Ru + Pt system (two neutral atoms in free space), best candidate found for the electronic ground state by scalar-relativistic r²SCAN => E(next) − E(lowest) for the electron configurations found at R = 0.9 Å 0.45 eV, E(next) − E(lowest) for the electron configurations found at R = 1 Å 0.15 eV, E(next) − E(lowest) for the electron configurations found at R = 1.1 Å 0.19 eV, E(next) − E(lowest) for the electron configurations found at R = 1.2 Å 0.55 eV, E(next) − E(lowest) for the electron configurations found at R = 1.3 Å 0.26 eV, E(next) − E(lowest) for the electron configurations found at R = 1.4 Å 0.24 eV
Si (Fd-3m) with Bi on 1.56% of the Si sites (7.7×10²⁰ cm⁻³), periodic array of neutral dopants, at the undoped r2SCAN lattice, no spin-orbit coupling by HSE06 on r²SCAN geometries (remark: not checked against measurements) => doped-to-undoped band velocity ratio at the Fermi surface, corrected for supercell band folding 1.01, band-unfolding weight on the Fermi surface 72 %, Bi contribution to the band at the Fermi level 7.8 %, band weight on replaced host atom (undoped, at FS) 1.6 %
hydroxylated m-HfO$_2$($\bar{1}$11) with terminal and bridging OH coverages of 2.3 and 2.3 nm⁻², Hf atom (bonded to 4 N, and to 2 O of the surface) of intact adsorbed Hf(NMe2)4, adsorbate coverage of 0.76 per nm² by r²SCAN ΔSCF on r²SCAN+rVV10 geometries (remark: its lab check passed, but had no case like this; at best metastable, as a reacted form is lower; less sure for a transition metal in a compound) => Hf 4f7/2 binding energy shift relative to the substrate peak -0.38 eV, initial-state Hf 4f7/2 chemical shift referenced to the substrate signal -0.26 eV, Hf 4f7/2 final-state shift vs. the substrate line -0.12 eV
CaF2 (Fm-3m), Ge on Ca's site by HSE06 (remark: a charge may not be stable) => luminescence band width at room temperature for capture of a hole by the defect with charge -1 0.92 eV
BH(OH) + OH dissociation channel of the isolated BH(OH)$_2$ molecule by ωB97M-V//ωB97X-D3(BJ) (remark: not checked against measurements) => BDE(0 K) 6.40 eV
C (#227), Ni$_{\mathrm{i}}$ by DD-RSH-CAM => r$_{min}$(Ni–C), charge state q = +1 1.71 Å, r$_{min}$(Ni–C), charge state q = 0 1.73 Å
amorphous In-Ga-Zn oxide (In:Ga:Zn = 10:1:1), O atom (of a hydroxyl; neighbours In at 2.18 Å (which has 5 O), In at 2.19 Å (5 O); H at 0.982 Å; 0.98 Å from the defect) at interstitial H (charge +1; as a hydroxyl; nearest metals In at 2.6 Å, In at 2.6 Å, In at 3.0 Å, In at 3.1 Å and In at 3.2 Å) by r²SCAN with a full core hole (remark: such values missed their lab check; a learned potential made the glass; includes a lasting rearrangement of the glass) => O K-edge absorption onset shift relative to the same atom without the defect 1.95 eV, shift of the intensity-weighted mean energy of the O K-edge absorption vs. the same atom with the defect absent 1.20 eV
AlHCl$_2$* → AlHCl* + Cl* on the Al-terminated θ-CuAl$_2$(001) surface by optB88-vdW//rev-vdW-DF2 (remark: this method puts whole depositions too far uphill) => reaction energy for separately adsorbed reactants and products -0.02 eV